Calculated properties

## clean GaAs(110), surface Ga atom (bonded to 3 As, and to Cl of the adsorbate; 0.4 Å below the adsorbate-free surface's top heavy atom; one of 2 alike) beside intact adsorbed TiCl4, θ = 0.74 nm⁻²
r²SCAN on r²SCAN+rVV10 geometries results
Bader charge of Ga (ground state): 0.83 e
Bader charge of Ga (with the core hole, counting its charge): 0.79 e